Computed values

We ran DFT (r2SCAN) on LaBiO4 in P21/c and found that its electron DOS effective mass is 0.60 m_0, its Nc at room temperature is 1.2e+19 cm^-3, its energy offset of the second conduction band from the first is 1.23 eV, its hole effective mass is 3.5 m_0, its hole density-of-states effective mass is 4.7 m_0 and its hole effective density of states (Nv) at room temperature is 2.6e+20 cm^-3.